DFT results

DFT (LDA) gives the (110) surface of rock-salt hafnium(IV) carbide (Fm-3m) (9.7 Å slab) a surface energy σ of 4.09 J/m². Measurements on HfC (phase not stated) find a mean surface energy of 2.13 J/m² (1723 K, multiphase equilibrium).
DFT (r2SCAN) predicts that Pb3BiK2 (R-3m) (remark: doubtful: the k-mesh, or the interpolation on it, may be too coarse) has a formation enthalpy of -0.33 eV atom⁻¹.
PBE+D3(BJ) predicts that a neutral missing cadmium atom (V_{Cd}) in CdCu2O4 (I41/amd) (28 atoms/cell) has a total magnetization of the cell of 2 μ_B and a highest spin magnetic moment among all atomic sites of 0.335 μ_B.
DFT (LDA) predicts that a sheet of W2S3Se (Pmn21) (2 layers) has a computed E_gap of 1.04 eV.